Calculations on the reaction cyclo[C(CH3)CH2CH2CHCH]* → MeCpH* + H* on Ru(0001) (MeCpH: 1-methylcyclopentadiene) with RPBE//rev-vdW-DF2 yield an E_a from the adsorbed reactant of 0.40 eV.
With r2SCAN, we obtain for an O atom (bonded to 1 In and 3 Zn; 3.44 Å from the defect) at interstitial H (charge +1; as a hydroxyl; nearest metals Zn at 2.4 Å, Ga at 2.5 Å, Zn at 2.7 Å, Zn at 2.7 Å and Zn at 2.7 Å) in In-Ga-Zn oxide (amorphous, 1:1:4 metal atomic ratio) (remark: such values missed their lab check; a learned potential made the glass; includes a lasting rearrangement of the glass) a ¹⁷O C_Q of 2.10 MHz and a η_Q of 0.12.
Calculations on monoclinic P21/c HfO2 with 18.8% cation-site Y doping and 4.69% of O sites vacant for charge compensation (zero external stress, random alloy modelled by one Hf26Y6O61 SQS) with PBEsol (remark: not checked against measurements; the polar phase is strongly distorted) yield an energy referenced to the polar Pca21 structure of -14.9 meV per formula unit.
Calculations on gaseous Rh(O2CH)2 (name: bis(formato)rhodium) with r2SCAN-D4//ωB97X-D3(BJ) (remark: not checked against measurements; a ground state's spin is unsure) yield an AIE of 9.00 eV.
Calculations on Ag at the Cu(111)/TaN(0001) coincidence interface with Ta-terminated WC-type TaN (most stable solute position, Γ = 1/0.66 atoms/nm², 4:3 interface supercell, twisted by 30°, TaN lattice strained -0.6% and -0.6%) with r2SCAN (remark: an idealized interface, with no sites tried inside the TaN) yield a shortest Ag–Cu interatomic distance involving the solute of 2.55 Å, a QTAIM charge of the Ag solute of -0.18 e and a Voronoi volume V_V of solute Ag of 12.4 Å^3.
With B2GP-PLYP-D3(BJ)//ωB97X-D3(BJ), we obtain for the gas-phase ion-pair formation e⁻ + HfCl3(SMe) → HfCl3⁺ + SMe⁻ + e⁻ (remark: not checked against measurements) a 0 K thermochemical threshold energy of 9.99 eV.
With r2SCAN-D4//ωB97X-D3(BJ), we obtain for electron-impact cracking of AlH(OH)2 gas to Al(OH)2⁺ + H + 2e⁻ (remark: not checked against measurements; a structure keeps a stray imaginary mode) a 0 K thermochemical threshold energy of 10.87 eV.
Calculations on a polar o-phase (Pca21) HfO2 (111) film with 5 layers of metal ions and vacuum on both sides ([001] polar axis, added O coverage of 1 per 45 Å² on each face, bound as peroxide) with r2SCAN+rVV10 (remark: not checked against measurements) yield an average bond length of 3-fold coordinated O at the positive polar surface of 2.15 Å, an average net atomic charge (Bader) of oxygen with 3 cation neighbors at the polarization's positive face of -1.33 e, an average bond length of 4-fold coordinated O at the positive polar surface of 2.18 Å, an average net atomic charge (Bader) of oxygen with 4 cation neighbors at the polarization's positive face of -1.34 e, a mean bond length of peroxide O bound to 2 cations (at the polarization's positive face) of 2.23 Å and a mean Bader charge of peroxide O bound to 2 cations (at the polarization's positive face) of -0.70 e.
With r2SCAN, we obtain for N_O in amorphous In-Ga-Zn-O (In:Ga:Zn = 5:1:3) (parent site O, CN = 3: Zn (1.99 Å), In (2.05 Å), In (2.09 Å)) (remark: a learned potential made the glass; not checked against measurements, and a related check on crystals missed; one site in one model; in a larger cell the conduction band may take its electrons) a charge-state transition level (+/−) referenced to the VBM of 0.73 eV.
Calculations on aqueous [MoO2(C2H2O3)(OH)(H2O)]⁻ (distorted octahedral, singlet, ligand bound by 1 alcohol O and 1 carboxyl O; ligand, in any protonation state: glycolate) with B3LYP-D4/C-PCM with no outer waters yield a bond length from Mo to the ligand's alcohol O of 1.936 Å, a Mo–O coordination distance for the bound carboxyl group of 2.190 Å, a shortest bond length from Mo to oxo of 1.714 Å, a longest bond length from Mo to oxo of 1.719 Å, a molybdenum–hydroxide bond length of 1.933 Å and a Mo–OH₂ distance of 2.550 Å.
With r2SCAN + T-matrix and Boltzmann transport, we obtain for F on As's site in cubic BAs (F-43m) (neutral, F relaxed off the site) (remark: this method missed its lab check) a concentration of defects at which the phonon thermal conductivity at 300 K falls by 10% of 3e+17 cm^-3 and a concentration of defects at which the phonon thermal conductivity at 300 K falls by 50% of 3e+18 cm^-3.
With B2GP-PLYP-D3(BJ)//ωB97X-D3(BJ), we obtain for the gas-phase dissociative electron attachment e⁻ + SiH(OMe)2 → Si(OMe)2 + H⁻ (remark: not checked against measurements) a 0 K thermochemical threshold energy of 1.19 eV.
Calculations on C14 Laves phase BaMg2 (after r2SCAN structural relaxation) with r2SCAN + spin-orbit coupling yield a Sharvin conductance per unit area through the (0001) plane of 0.172 ×10¹⁵ S/m², a Sharvin conductance per unit area through the (10-10) plane of 0.366 ×10¹⁵ S/m², a Sharvin conductance per unit area through the (11-20) plane of 0.375 ×10¹⁵ S/m² and a Sharvin conductance per unit area through the (10-11) plane of 0.337 ×10¹⁵ S/m².
Calculations on SiCl2(ads) → SiCl(ads) + Cl(ads) on the Mo(321) surface with harmonic transition-state theory on optB88-vdW//rev-vdW-DF2 (remark: the same calculation in rev-vdW-DF2 missed its lab check on barriers; no saddle, as the path falls straight to the products; a reactant or product has no intact minimum; further bonds break past the saddle) yield a log₁₀(k_−1/s⁻¹), reverse step, per site with θ = 1 for each reacting adsorbate, T = 300 °C of 2.5.
With r2SCAN, we obtain for monoclinic P21/c HfO2 with 6.25% cation-site Sr doping and 3.12% of O sites vacant for charge compensation (epitaxially strained to the (001) plane of the polar phase at 0% biaxial strain, in its own lowest-energy orientation, single Hf30Sr2O62 SQS) (remark: not checked against measurements) a mean static dielectric constant at fixed strain of 18.3, a static permittivity normal to the film at fixed strain, with its long axis along the film's normal and its twofold axis in the film's plane of 16.0, a direction-averaged optical permittivity of 4.46, a lowest eigenvalue of the clamped static dielectric tensor of 15.5, an intermediate principal static κ at fixed strain of 18.7 and a highest principal static relative permittivity at constant strain of 20.6.
With r2SCAN with semicore states, we obtain for an O atom (bonded to 4 Zn at 1.90 to 2.01 Å) in amorphous In-Ga-Zn oxide (In:Ga:Zn = 4:2:3) (defect-free, quenched sample 1) (remark: such values missed their lab check; a learned potential made the glass) a ¹⁷O C_Q of -2.54 MHz.
With LAK on r2SCAN geometries, we obtain for an O atom (bonded to 2 Ga and 1 Zn; 3.91 Å from the defect) at interstitial H (charge -1; as H on metal; nearest metals In at 1.9 Å, In at 2.0 Å, Zn at 3.3 Å, Zn at 3.3 Å and Ga at 3.3 Å) in amorphous form of InGaZnO4 (remark: such values missed their lab check; a learned potential made the glass; usually not the lowest form at this charge) a ¹⁷O C_Q of 5.22 MHz.
With ωB97M-V//ωB97X-D3(BJ), we obtain for gaseous TaI (name: tantalum monoiodide) (remark: a ground state's spin is unsure) a Ta 5d contribution to the hole orbital after ionisation without geometry relaxation of 82 %, an I 5p contribution to the hole orbital after ionisation without geometry relaxation of 12 %, a proportion of the orbital vacated on vertical ionisation lying outside the occupied shells of the free atoms of 6 % and a √⟨r²⟩ of the orbital emptied upon vertical ionization of 1.6 Å.
With PBEsol, we obtain for Bi-doped, O-deficient anatase TiO2 (2 Bi_Ti + 1 V_O in 12 f.u.) (space group P1, fully optimized lattice, most stable atomic arrangement found, axes referred to ideal anatase with a ≤ b) (remark: not checked against measurements; the anatase cell is partly reconstructed) a unit cell parameter a of 3.539 Å, a lattice constant b of 3.667 Å, a lattice parameter c of 11.277 Å, a volume per formula unit of 36.47 Å^3 and a maximum lattice angle deviation from 90° of 4.5 °.
With HSE06-D3(BJ)//r2SCAN+rVV10, we obtain for the reaction SiHCl3(g) → SiHCl2* + Cl* (dissociative adsorption) at the two atoms of one dimer (bare Si and bare Si) on Br-terminated Si(001)-(2×1) except at the reaction site (lateral cell area of 2.36 nm²) (remark: r2SCAN+rVV10 missed its lab check on barriers) an activation barrier from the adsorbed state of 0.27 eV, a relative energy of the transition state (zero = separated reactants) of -0.51 eV, a backward reaction barrier of 1.69 eV and an effective energy barrier (largest climb from any state to any later state on the path) of 0.27 eV.
Calculations on C on B's site beside an adatom of H in free-standing monolayer h-BN with HSE06 yield a preferred charge state when the Fermi level lies at the middle of the band gap of 0.00 e and a single stable charge state of 0.00 e.
Calculations on the reaction Mo(OH)Cl4* + H* → MoCl4* + H2O* on Si-terminated tetragonal MoSi2(112) with harmonic transition-state theory on rev-vdW-DF2 (remark: this method missed its lab check on barriers; the surface itself rearranges; the saddle is only one stage's, and another may be higher; DFT didn't follow the whole path) yield a 200 °C forward rate constant per site at unit coverages, log10(k/s⁻¹) of -3.5, a 300 °C forward rate constant per site at unit coverages, log10(k/s⁻¹) of -0.6, a 400 °C forward rate constant per site at unit coverages, log10(k/s⁻¹) of 1.5 and a log₁₀(k_−1/s⁻¹), reverse step, per site with θ = 1 for each reacting adsorbate, T = 300 °C of 8.6.
With PBE0-D3(BJ)/SMD//B3LYP-D4, we obtain for the aqueous cleavage of the Si-O bond of Si(CH3)3-OSi(OH)3 (a cluster model of a silylated oxide or low-k film) by water (helped by H3PO4) (direct reaction in 1 M etchant without forming an adduct, 3 extra explicit solvent waters) (remark: this method missed its lab check) a ΔG of the reactant complex vs. separated reactants (25 °C) of 21.7 kJ mol⁻¹, a ΔG_TS vs. isolated reactants (Si–O formation + Si–O scission + 2 H transfers, T = 25 °C) of 99.3 kJ mol⁻¹ and a free energy of the product complex with respect to the isolated reactants at 25 °C of 13.7 kJ mol⁻¹.
Calculations on the reaction OH* + MeSO3H → O3SMe* + H2O (surface group's replacement) on hydroxylated bixbyite Y2O3(111) with 3.1 bridging OH/nm² (lateral cell area of 1.94 nm²) with ωB97M-V//r2SCAN+rVV10 (remark: not checked against measurements; a barrierless path may exist; a higher saddle may lie on the way; a lower path may exist; the product isn't quite the equation's; the saddle covers only a later part of the step; the saddle may be that of another motion) yield an activation energy from the start of the reaction path of 0.00 eV, a relative energy of the transition state (zero = separated reactants) of -1.85 eV, a backward barrier from the adsorbed products of 0.82 eV and an overall kinetic barrier for reaction and desorption (largest cumulative climb between any state and a later one) of 1.05 eV.